First-principles data

Al3PAs2 (Pm), Te substituting for P (site 1 of 2), 1 in 8
functional: HSE06 hybrid DFT
remark: doubtful: it includes the strain energy of another functional's geometry
ΔE_sub: 1.6 eV

Ba4SrAu intermetallic (P2_1/m), (110) surface plane, 10.6 Å film
functional: DFT-LDA
remark: doubtful: it includes the strain energy of another functional's geometry
surface energy σ: 0.6 J/m^2

RuSrP2O8 (C2/m), nitrogen incorporated on the oxygen sublattice (site 1 of 3), 12.5% N
functional: r2SCAN meta-GGA
total spin moment per cell: 1 μB
highest spin magnetic moment among all atomic sites: 0.494 μB

Zr2B (zirconium boride) (R3m), (11-20) surface plane, 7.9 Å film
functional: HSE06 hybrid DFT
calculated bandgap: 0.0 eV

ThOPo (P4/nmm), 2D form, 1 layer
functional: HSE06+D3(BJ)
CBM depth below vacuum: 4.1 eV

LuH2Br (R-3m), 2D form, 2 layers
functional: r2SCAN+D4+SOC
cleavage energy: 0.2 J/m^2

Sn4GeS4Se6 (Cm), 2D form, 2 layers
functional: r2SCAN+D3(BJ)
ionization energy: 6.3 eV

SrCaAuN (strontium calcium gold nitride) (Cmcm), (001) surface plane, 9.8 Å film
functional: PET-OMAD-S+D3(BJ) (machine-learned potential)
surface energy σ: 1.0 J/m^2